LAK on r²SCAN geometries predicts that an O atom (bonded to 1 In and 3 Zn; 2.96 Å from the defect) at an O vacancy holding one H (charge +1; as H on metal; the missing O was bonded to 1 In, 1 Ga and 2 Zn; nearest metals Ga at 1.7 Å, In at 2.2 Å, Zn at 2.9 Å, Zn at 3.0 Å and Zn at 3.0 Å) in amorphous oxide with a metal composition of In:Ga:Zn = 3:1:2 (remark: such values missed their lab check; a learned potential made the glass; includes a lasting rearrangement of the glass) has a quadrupole coupling C_Q of ¹⁷O of 3.21 MHz. HSE06 gives a Si dangling bond (backed by two Ge and one Si) with added Cl near the interface of HfO2/SiO2 on Si0.75Ge0.25(001) strained to Si (0.6 Å into the Si0.75Ge0.25 from interface 4, the lower (001) face of Si0.75Ge0.25 against SiO2) (remark: one site in one model; the site was built around H, so may be tight; a lower structure may be missing; not checked against measurements) a passivation reaction energy (negative if exothermic) exchanging atoms with Cl2 molecules (Fermi level at mid-gap of Si0.75Ge0.25) of -1.73 eV and a passivation reaction energy (negative if exothermic) from HCl, releasing 1/2 H2 (Fermi level at mid-gap of Si0.75Ge0.25) of -0.75 eV. RPBE ΔSCF on r²SCAN+rVV10 geometries predicts that a Br atom (bonded to 3 Mo of the surface) of reacted HBr (split into Br (on Mo) and H (on Mo)) on bare Mo(110) surface (coverage 0.89 per nm²) (remark: other products may be lower) has a core-level Br 3d5/2 binding energy (from the Fermi level, calibrated to one measured line) of 69.76 eV. PBEsol on HSE06 geometries gives the Al–Pt complex (AlSi–PtSi) in elemental silicon (charge 0, spin 1/2, about C1 symmetry, nucleus: Pt with 3 Si at 2.34 to 2.35 Å and 1 Al at 2.44 Å, part of the defect, 2.35 Å from the atom with the most spin) (remark: transition-metal guests' couplings missed their lab check; much of the isotropic part may be the PAW potential's error; the orbital term is left out, and may be large) an isotropic ¹⁹⁵Pt hyperfine coupling a of -88.2 MHz.